compound  symmetry  functional  remark  hole conductivity effective mass (directional harmonic mean) [m0]
InCuSTe  Cc  DFT (r2SCAN)  -  0.448
indium aluminum platinum oxide In6Al2PtO8  Fm-3m  DFT (r2SCAN)  doubtful  1.710